Computed values

compound	symmetry	case	theory	d_min(Bi–O), q = +1 [Å]	magnitude of the Bi displacement from its lattice site for defect charge +1 [Å]	d_min(Bi–O), q = -1 [Å]	magnitude of the Bi displacement from its lattice site for defect charge -1 [Å]
monoclinic HZO	P2_1, No. 4	Bi_Zr center, alloy with an ordered atomic arrangement	DD-RSH-CAM	2.03	0.05	2.19	0.10